At the PBEsol+D3(BJ) level, AgTlSe2 (R-3m) shows an E_form of -0.14 eV atom⁻¹. According to r2SCAN+D3(BJ), Ba2MgCl6 (P-62m) has an E_form of -2.62 eV atom⁻¹.